According to DFT-PBEsol, the (100) surface plane of IrAsTe [Pmn21, orthorhombic] (5.9 Å slab) has a surface energy of 1.48 J m-2.

According to OFR2, the (100) surface plane of TaAsO5 [P4/n, tetragonal] (10.0 Å slab) has an electron affinity χ of 5.00 eV.